When the random-alloy phase of Cu2GeSe0.733S2.267 [Imm2, orthorhombic] is calculated with r2SCAN meta-GGA, the mean nearest-neighbour Cu–Se distance is 2.41 angstrom, the mean nearest-neighbour Cu–S distance is 2.28 angstrom, the mean nearest-neighbour Ge–Se distance is 2.41 angstrom and the mean nearest-neighbour Ge–S distance is 2.30 angstrom. We ran r2SCAN with HSE06 band edges on interstitial N in Hf3O3N2 [Cm] (remark: further charges may be stable) and found that its (3+/5+) defect level above the top of the valence band is 0.85 eV, its (3+/5+) defect level below the bottom of the conduction band is 3.69 eV, its (+/3+) defect level above the top of the valence band is 1.16 eV, its (+/3+) defect level below the bottom of the conduction band is 3.39 eV, its (0/+) defect level above the top of the valence band is 1.49 eV and its (0/+) defect level below the bottom of the conduction band is 3.06 eV. When the (001) surface of AgAlP2S6 [C2] (ending in 3 S over P) is calculated with r2SCAN+rVV10, the change in distance of the outermost S atoms from the slab midplane on relaxation is 0.01 angstrom. When the (101) surface of tetragonal AgCu2SbTe4 [I-42m, tetragonal] (outermost layer Ag, subsurface Te and, on the other side, outermost layer Te, subsurface Cu, Te and Sb) is calculated with r2SCAN+rVV10, the mean surface excess energy per unit area is 0.49 J m⁻² and the mean tensile surface stress τ (in-plane average) is 0.0 N/m. We ran r2SCAN meta-GGA on the (20-1) surface of monoclinic Mn3Au11 [C2/m, monoclinic] (outermost layer half a plane of Au, subsurface half a plane of Au, half a plane of Au, Au, Au and Mn) and found that its average surface stress (fxx + fyy)/2 (positive in tension) is 1.4 N/m. We ran r2SCAN with HSE06 band edges on a Li_Zn center in orthorhombic CaZnO2 [Pna21, orthorhombic] and found that its (−/0) defect level above the top of the valence band is 1.15 eV and its (−/0) defect level below the bottom of the conduction band is 2.69 eV. When the (001) surface of NbN [I41md] (ending in N over Nb, from the bulk band edges) is calculated with r2SCAN meta-GGA, the ionisation energy is 5.3 eV. When Zn on Si's site in stannite Cu2ZnSiS4 [I-42m] (in the growth that favours it most) is calculated with r2SCAN with HSE06 band edges (remark: further charges may be stable), the E_form at the VBM (q = -1) is 2.04 eV and the E_form at the VBM (q = -2) is 3.34 eV. When the (001) surface of monoclinic Mg(NO3)2·2H2O [P21/c, monoclinic] (outermost layer O, subsurface half a plane of O and N) is calculated with r2SCAN+rVV10, the change in distance of the outermost O atoms from the slab midplane on relaxation is -0.16 angstrom. We ran r2SCAN+rVV10 on monoclinic AgAuC4S4O12F12 [C2/c, monoclinic] and found that its computed bandgap in the monolayer limit is 0.71 eV, its computed smallest direct gap of the isolated layer is 0.76 eV and its computed SOC-included band gap Eg of the monolayer is 0.70 eV. When Y on Ba's site in Ba4La3F17 [P1] (site 1a at 0.43 0.84 0.7) is calculated with HSE06 hybrid DFT, the (0/+) defect level above the top of the valence band is 7.33 eV, the (0/+) defect level below the bottom of the conduction band is 0.95 eV, the (−/0) defect level above the top of the valence band is 7.36 eV and the (−/0) defect level below the bottom of the conduction band is 0.91 eV. When the (012) surface of beta-GeSe2 [P21/c] (ending in Se (out of GeSe) over Ge, 2 Se (out of GeSe3), 2 Se, Se, 2 Ge, GeSe (out of GeSe3), Se, GeSe2, Ge (out of GeSe) and Se) is calculated with r2SCAN+rVV10, the average surface stress (fxx + fyy)/2 (positive in tension) is 0.0 N/m.